DFT results

Task: estimate the PET-OMAD-S (machine-learned potential) result for Ta4CdC3 (P63/mmc, no. 194).
Answer: C44 102.6 GPa, ν_H 0.263, longitudinal sound velocity v_l (polycrystalline) 4.954 km/s, polycrystalline transverse sound velocity 2.809 km/s and Debye temperature Θ_D from the average sound velocity 394.6 K

Task: estimate the HSE06 result for CoRu5Sn6 (C2/m, no. 12) (under biaxial strain of +2.4% in the (001) plane, other dimensions fixed) (remark: doubtful: the cell isn't fully relaxed).
Answer: calculated electronic band gap 0.00 eV

Q: What does DD-PBE0 give for Ca3MgMo4O16 (C2, no. 5)?
A: The calculated electronic band gap is 4.63 eV.

Task: estimate the PET-OMAD-S (machine-learned potential) result for Mg2Pb2SnSe5 (I4/mmm, no. 139) (under 4 GPa).
Answer: average volume per atom 23.4 Å^3/atom

Task: estimate the PET-OMAD-S (machine-learned potential) result for La2YScGa4 (P4/mmm).
Answer: C44 43.23 GPa, ν_H 0.347, longitudinal sound velocity v_l (polycrystalline) 3.832 km/s, polycrystalline transverse sound velocity 1.855 km/s and Debye temperature Θ_D from the average sound velocity 219.6 K

Task: estimate the MS-PBEl result for Mg2Pt4B (Cmmm).
Answer: electronic DOS in a window of about ±0.2 eV centered on the Fermi energy 0.301 states/eV per atom

Task: estimate the rVV10 result for TiAs4 (Cmmm, no. 65).
Answer: average volume per atom 21.0 Å^3/atom

Q: What does optB88-vdW give for VCrFe4 (F-43m, no. 216) (remark: doubtful)?
A: The net spin moment is 1.55 μB per atom.

Q: What does rVV10 give for C26H12Br4GaS14 (P21/m, no. 11) (under biaxial strain of +1.6% in the (001) plane, other dimensions fixed)?
A: The electronic DOS in a window of about ±0.4 eV centered on the Fermi energy is 0.058 states/eV per atom, the strain energy is 0.650 meV atom⁻¹ and the average in-plane normal stress (+ tensile, − compressive) is 0.358 GPa.

Q: What does DD-RSH-CAM give for GeNH6F (R3m, no. 160)?
A: The calculated electronic band gap is 8.89 eV.

Q: What does r2SCAN give for CsNa2As (Fm-3m, no. 225)?
A: The calculated minimum direct band gap is 1.186 eV.

Task: estimate the r²SCAN+D3(BJ) result for C8H18N2Te4 (C2/m, no. 12) (under 0.5 GPa).
Answer: orientationally averaged effective hole mass (harmonic average) 2.147 m_0